First-principles data

cadmium-doped wurtzite ZnO (25% of cation sites), (0001) film, +3% biaxial strain, one Zn$_{36}$Cd$_{12}$O$_{48}$ SQS; GGA-PBEsol (remark: the same calculation in r2SCAN+rVV10 missed its lab check; the gap is narrow, which makes responses unsure); ε$_{∞}$,⊥ 6.70; electronic contribution-only relative permittivity ε$_{∞}$,33, 3 ∥ c 6.30